1. orthorhombic Ti₅NbZn₆ (space group Immm): PBEsol+DMFT theoretical Eg 0.00 eV
2. Co6HfZrTiSi6 (space group Fmm2): DFT (PBEsol) formation energy -0.80 eV/atom
3. orthorhombic In₄NPAs₂ (space group Pmm2), Sb dopant on a P site, 1/4 substitution: r²SCANh theoretical HOMO-LUMO energy gap ΔEHL 0.000 eV
4. cubic Ra₂PbTeO₆(110) (space group Fm-3m), 9.2 Å thin film: hybrid DFT (HSE06) surface formation energy 0.69 J/m2